BaAl2NbO6 (space group I-42m) by GGA-PBEsol -> density of electronic states g(E) within roughly 0.2 eV on either side of the Fermi level 0.587 states/eV per atom